Calculated properties

We ran PBE on InAlAsN (P3m1) and found that its theoretical band gap is 0.00 eV.
We ran AM05 on FeCoNi2 (Cm) and found that its theoretical band gap is 0.00 eV.
We ran HSE06@PBE on a (010)-oriented AlBN2 surface (Pmc2_1) (15.0 Å thin film) and found that its theoretical band gap is 3.27 eV.
We ran PBE0 on AlInGa4As6 (Cm) and found that its theoretical band gap is 2.04 eV.